crystal, theory, log10 of the forward rate coefficient in s⁻¹ at 200 °C, log10 of the forward rate coefficient in s⁻¹ at 300 °C, log10 of the forward rate coefficient in s⁻¹ at 400 °C, "log10 of the site-normalized backward rate constant in s⁻¹ at unit coverages, 300 °C"
"H-transfer step from adsorbed C₂H₅ to the Ir(100) surface, C₂H₅* → CH₃CH* + H*", harmonic transition-state theory on RPBE//rev-vdW-DF2, 11.3, 11.5, 11.7, 7.8